First-principles data

formula  symmetry  case  functional  remark  result
CCCCC adsorbed on the Al/Cu-terminated (001) surface of η2-CuAl, indexed with b < c < a  -  -  r2SCAN+rVV10//rev-vdW-DF2  the same calculation in rev-vdW-DF2 missed its lab check  formation energy with CH<sub>4</sub>(g) and H<sub>2</sub>(g) as reference states 10.60 eV
GaP  F-43m  As on Ga's site at the P core of the perfect 60° dislocation, Burgers vector 1/2⟨110⟩, line along ⟨110⟩, glide plane (111), core structure: glide set, with a 5/7 ring and a single period, one defect per 15.4 Å of line  HSE06 on r2SCAN geometries  the same calculation in r2SCAN missed its lab check in Si  segregation energy from the bulk (charge state +1) to the dislocation core (charge state 0), Fermi level at mid-gap, sign chosen so that positive means attraction 1.22 eV; defect–dislocation interaction energy at defect charge q = +2, with attraction counted as positive 1.37 eV; defect–dislocation interaction energy at defect charge q = 0, with attraction counted as positive 1.29 eV